band alignment in G0W0 (on r2SCAN's bands) predicts that the (110) surface of Li2HgO2 (I4/mmm) has an E_vac − E_VBM at the G0W0 level of 6.59 eV and a G0W0 electron affinity of the most stable surface of 4.32 eV.
G0W0@r2SCAN, with the vacuum from r2SCAN gives the BiO6PbY (0001) surface (P312) an E_vac − E_VBM at the G0W0 level of 9.51 eV and an E_vac − E_CBM (G_0W_0) of 6.47 eV.
band alignment in G0W0 (on r2SCAN's bands) predicts that the F4LiTl (112) surface (I4_1/a) has an E_vac − E_VBM at the G0W0 level of 11.40 eV and a G0W0 electron affinity of the most stable surface of 5.38 eV.
band alignment in G0W0 (on r2SCAN's bands) predicts that the (110) surface of AgAlTe2 (I-42d) has an E_vac − E_VBM at the G0W0 level of 6.14 eV and a G0W0 electron affinity of the most stable surface of 3.85 eV.
band alignment in G0W0 (on r2SCAN's bands) predicts that the BiO7PbRe (0001) surface (P-3) has an E_vac − E_VBM at the G0W0 level of 8.94 eV and a G0W0 electron affinity of the most stable surface of 5.35 eV.
band alignment in G0W0 (on r2SCAN's bands) gives the (0001) surface of ilmenite CdSnO3 (R-3) an E_vac − E_VBM at the G0W0 level of 7.57 eV and a G0W0 electron affinity of the most stable surface of 4.43 eV.
band alignment in G0W0 (on r2SCAN's bands) gives the GaO8Ti2V (100) surface (Cmcm) an E_vac − E_VBM at the G0W0 level of 8.34 eV and a G0W0 electron affinity of the most stable surface of 5.38 eV.
band alignment in G0W0 (on r2SCAN's bands) predicts that the low-temperature monoclinic bismuth phosphate (011) surface has an E_vac − E_VBM at the G0W0 level of 9.20 eV and a G0W0 electron affinity of the most stable surface of 3.14 eV.